{"compound": "CdHg2ZnS3Se", "space_group": "Pm", "method": "PBEsol", "transverse elastic wave velocity in the polycrystal [km s⁻¹]": 1.700, "Debye characteristic temperature from elastic data [K]": 196.8}
{"compound": "monoclinic Ag2CaSiSTe3", "space_group": "No. 8", "method": "PBEsol", "transverse elastic wave velocity in the polycrystal [km s⁻¹]": 1.489, "Debye characteristic temperature from elastic data [K]": 164.3}
{"compound": "monoclinic CrGa2N3", "space_group": "No. 12", "method": "PBEsol", "transverse elastic wave velocity in the polycrystal [km s⁻¹]": 4.623, "Debye characteristic temperature from elastic data [K]": 729.4}
{"compound": "SrNb2S6", "space_group": "C2/m", "method": "PBEsol", "transverse elastic wave velocity in the polycrystal [km s⁻¹]": 2.039, "Debye characteristic temperature from elastic data [K]": 233.1}
{"compound": "Zr2HgI2Br2", "space_group": "C2/m", "method": "PBEsol", "transverse elastic wave velocity in the polycrystal [km s⁻¹]": 1.213, "Debye characteristic temperature from elastic data [K]": 127.2}
{"compound": "hexagonal Ir3EuB2", "space_group": "No. 191", "method": "PBEsol", "transverse elastic wave velocity in the polycrystal [km s⁻¹]": 2.965, "Debye characteristic temperature from elastic data [K]": 414.5}
{"compound": "orthorhombic Au4RhRu3", "space_group": "No. 21", "method": "PET-OMat-S (machine-learned potential)", "transverse elastic wave velocity in the polycrystal [km s⁻¹]": 1.997, "Debye characteristic temperature from elastic data [K]": 267.2}
{"compound": "cubic ordered HgTe0.75Se0.25", "space_group": "No. 215", "method": "PET-OMat-S (machine-learned potential)", "transverse elastic wave velocity in the polycrystal [km s⁻¹]": 1.387, "Debye characteristic temperature from elastic data [K]": 140.8}
{"compound": "orthorhombic SnSrS2", "space_group": "No. 26", "method": "rVV10", "transverse elastic wave velocity in the polycrystal [km s⁻¹]": 2.333, "Debye characteristic temperature from elastic data [K]": 257.6}
{"compound": "monoclinic Ti2CaSrF10", "space_group": "No. 5", "method": "SevenNet-0+D3(BJ) (machine-learned potential)", "transverse elastic wave velocity in the polycrystal [km s⁻¹]": 2.666, "Debye characteristic temperature from elastic data [K]": 355.3}
{"compound": "monoclinic Rh2SbAsSe2", "space_group": "No. 4", "method": "SevenNet-l3i5+D3(BJ) (machine-learned potential)", "transverse elastic wave velocity in the polycrystal [km s⁻¹]": 2.237, "Debye characteristic temperature from elastic data [K]": 283.0}
{"compound": "monoclinic SnZnAl2N4", "space_group": "No. 6", "method": "PBEsol", "transverse elastic wave velocity in the polycrystal [km s⁻¹]": 4.099, "Debye characteristic temperature from elastic data [K]": 595.9}